First-principles data

Task: estimate the TASK result for an O vacancy near the interface of monoclinic-phase HfO2(001) on an amorphous SiO2 layer (2.5 Å into the monoclinic HfO2 from interface 1, at a site bonded to 4 Hf) (remark: one site in one model; a metastable level in HSE06; the same calculation in HSE06 missed its lab check).
Answer: transition level above valence band of monoclinic HfO2 (+2/+1) 3.42 eV and transition level above valence band of monoclinic HfO2 (+1/0) 3.27 eV